| Crystal | Case | Method | Remark | Forward barrier on the proposed reaction coordinate, measured from the reactants adsorbed apart from each other [eV] |
|---|---|---|---|---|
| surface reaction Me-amd(ads) + H2O(ads) → HMe-amd(ads) + OH(ads) on Ru(10-15) | HMe-amd: N,N'-dimethylacetamidine, Me-amd: N,N'-dimethylacetamidinate | optB88-vdW//rev-vdW-DF2 | the same calculation in rev-vdW-DF2 missed its lab check; no saddle, as the path falls straight to the products | 0.37 |